Calculated properties

ωB97M-V/SMD//B3LYP-D4 with no outer waters predicts that the aqueous [As(OH)2(H2O)]⁺ ion (trigonal-pyramidal shape, multiplicity 1) has a Wiberg bond order from As to hydroxide of 0.92 and a Wiberg bond order from As to water of 0.43.